DFT results

| compound | symmetry | method | speed of sound (longitudinal, polycrystalline) [km s⁻¹] | v_t (polycrystal) [km s⁻¹] | Debye temperature derived from elastic moduli [K] |
|---|---|---|---|---|---|
| Fe3V | Pm-3n, #223 | PET-OMat-S (machine-learned potential) | 6.355 | 3.365 | 490.4 |